Compound & Space group & System & Method & Remark & Surface energy [J/m2] \\
\hline
tetragonal Ru$_2$PtCuAl$_2$(110) & #123 & 6.4 Å film & r2SCAN meta-GGA & - & 1.99 \\
BaCo2B2 & I4/mmm & (101) surface, 13.7 Å film & mBEEF & doubtful: it includes the strain energy of another functional's geometry & 1.57 \\